Formula; Space group; System; Functional; Lowest zone-center optical phonon frequency (negative if imaginary) [cm⁻¹]
Cs2SnI6; Fm-3m; +1% biaxial strain in the (110) plane, other dimensions held; PBE+D3; 12.30
trigonal InGa2P2As; P3m1; -; r²SCAN; 50.64
Li2PdSb; F-43m; -; PBEsol; 131.5
hexagonal InGaTe2; P63mc; -; PBE+D3(BJ); 18.23
BeHg2ZnTe4; Pmm2; -; SevenNet-0 (machine-learned potential); 23.67
ScBSb2; Pmma; -; LDA; -155.6
Al2AsSb; R3m; +3% uniaxial strain along [11-20], other dimensions held; SevenNet-0 (machine-learned potential); 67.39
hexagonal Ir2Si; P63/mmc; at 5 GPa; PBEsol; -138.8
monoclinic CoNi3Sn4; P2/m; -; MACE-MPA-0 (machine-learned potential); 64.58
RbAgCl2; P-3m1; -; PET-OMat-S (machine-learned potential); 38.46
rhombohedral Cu4PbP10; R3m; -; MACE-MPA-0 (machine-learned potential); 34.83
hexagonal KLiTe2; P63/mmc; at 1 GPa; PET-OMAD-S (machine-learned potential); -31.58